First-principles data

| Compound | Space group | System | Theory | Typical As–As nearest-neighbor distance [Å] | Typical nearest-neighbor distance from As to Al [Å] | Typical Al–Al nearest-neighbor distance [Å] |
|---|---|---|---|---|---|---|
| cubic Al | Fm$\bar{3}$m, cubic | randomly placed As atoms on Al sites, 2.9 defects per 100 lattice sites | PBEsol | 4.52 | 2.79 | 2.82 |